DFT results

With r2SCAN, we obtain for Li3NiH6 in #12 a mean distance from the Ni site to its 6 nearest neighbours of 1.547 Å. With r2SCAN+rVV10, we obtain for NiPS3 in #12 a mean distance from the Ni site to its 6 nearest neighbours of 2.445 Å. With PBEsol, we obtain for MnNi2Bi3S6 in #12 a mean distance from the Ni site to its 6 nearest neighbours of 2.285 Å. With r2SCAN, we obtain for Ni2PSb2Cl in #4 a mean distance from the Ni site to its 6 nearest neighbours of 2.505 Å.